periclase (MgO), interstitial Ni atom (Ni_i), uncharged
functional: r2SCAN meta-GGA
d(Ni–O) for the 2 closest O atoms: 1.80 Å
d(Ni–Mg) for the 2 closest Mg atoms: 2.05 Å

alpha-Al2O3 (R-3c), Ni on the Al site (NiAl), net charge: -1, number of unpaired electrons: 2
functional: HSE06 hybrid DFT
d(Ni–O) for the 3 closest O atoms: 1.97 Å
harmonic nickel–oxygen stretch constant for the 3 closest oxygen atoms: 7.0 eV/Å²
distance from Ni to each of its 4th through 6th closest O neighbors: 2.07 Å
bond-stretching force constant k between Ni and its 4th through 6th closest O atoms: 3.3 eV/Å²